r2SCAN meta-GGA gives an interstitial O atom at the asymmetrical (3 -4 0)/(2 -11 10) boundary of a Σ75 (52.2°) bicrystal of CsCl-type NiAl (ML-potential energy ranking 17 of 141 (1 = lowest energy), solute loading 0.81 atoms per nm²) (remark: not checked against measurements; counted from an added atom in the bulk, though it's lower there on a host's site; may depend on the cell's size) a segregation energy from an interstitial site in bulk NiAl (negative if bound) of -1.40 eV.